MoZrSiC3 (P3m1, #156)
functional: r2SCAN
density ρ: 5.277 g cm⁻³
average nearest-neighbour interatomic distance: 1.990 Å
unit-cell edge length a: 3.377 Å
c: 16.01 Å
average distance from the Zr site to its 4 nearest neighbors: 2.154 Å

In3CuSb2S2 (P-4m2, #115)
functional: r2SCAN
density ρ: 5.367 g cm⁻³
average nearest-neighbour interatomic distance: 2.587 Å
unit-cell edge length a: 4.388 Å
c: 11.50 Å
average distance from the S site to its 4 nearest neighbors: 2.487 Å